## Cs$_2$BaPb$_2$Te$_4$ (C2/m, no. 12), sheared by +2.4% between the [001] and [010] axes
DFT (LDA) results
remark: doubtful
harmonic mean of the directional hole effective masses: 0.910 m_e